## N_ad on free-standing ML GaS
HSE06 hybrid DFT results
remark: the same atoms are lower as another defect; such sites, shapes and spins missed their lab check
height of the N atom above the outermost atomic plane (q = 0): 0.28 Å
Bader charge on N (q = 0): -1.24 e
total magnetic moment (spin only) in charge state -1: 0.0 μ_B
nearest-neighbor N–S distance in charge state -1: 1.58 Å
height of the N atom above the outermost atomic plane (q = -1): 0.54 Å
Bader charge on N (q = -1): -1.50 e